We ran r2SCAN on a self-trapped hole (STH) in KNa₂O(OH) (#107) and found that its self-trapping energy is 0.74 eV, its Et − Ev is 1.63 eV, its structural distortion energy ΔE_dist is 0.89 eV and its hopping activation energy Ea is 0.05 eV.
When Pm on Ca's site in dolomite CaMg(CO3)2 (R-3) is calculated with r²SCAN with HSE06 band edges (remark: 4f levels left out), the (2−/3−) charge transition level above the VBM is 6.92 eV and the (2−/3−) charge transition level below the CBM is 0.29 eV.